Calculated properties

With r2SCAN+rVV10, we obtain for Ca and Si co-doped wurtzite GaN (8.33% and 8.33% of cation sites, respectively) ((0001) film, biaxial strain ε = 0%, one quasi-random cation arrangement in a Ga40Ca4Si4N48 cell) (remark: this method missed its lab check) an optical permittivity perpendicular to c of 5.38 and an optical permittivity along c of 5.53.
With LDA, we obtain for Ca and Sn co-doped wurtzite AlN (25% and 25% of cation sites, respectively) (no applied stress, one SQS realization with cell contents Al24Ca12Sn12N48) (remark: the same calculation in r2SCAN+rVV10 missed its lab check; the gap is narrow, which makes responses unsure) an optical permittivity perpendicular to c of 5.79 and an optical permittivity along c of 6.07.
Calculations on Sr and Hf co-doped wurtzite AlN (12.5% and 12.5% of cation sites, respectively) (no applied stress, one SQS realization with cell contents Al36Sr6Hf6N48) with PBEsol (remark: the same calculation in r2SCAN+rVV10 missed its lab check) yield an optical permittivity perpendicular to c of 5.42 and an optical permittivity along c of 5.62.
With r²SCAN, we obtain for Na and Al co-doped wurtzite ZnO (25% and 25% of cation sites, respectively) (no applied stress, one SQS realization with cell contents Zn24Na12Al12O48) (remark: the same calculation in r2SCAN+rVV10 missed its lab check) an optical permittivity perpendicular to c of 3.40 and an optical permittivity along c of 3.45.
Calculations on wurtzite ZnO with Li on 16.7% of the cation sites and Ga on 16.7% of the cation sites (stress-free, one quasi-random Zn32Li8Ga8O48 cell) with LDA (remark: the same calculation in r2SCAN+rVV10 missed its lab check) yield an optical permittivity perpendicular to c of 4.53 and an optical permittivity along c of 4.64.
Calculations on Mg and Sn co-doped wurtzite GaN (16.7% and 16.7% of cation sites, respectively) (no applied stress, one SQS realization with cell contents Ga32Mg8Sn8N48) with HSE06 (remark: the same calculation in r2SCAN+rVV10 missed its lab check) yield an optical permittivity perpendicular to c of 5.26 and an optical permittivity along c of 5.42.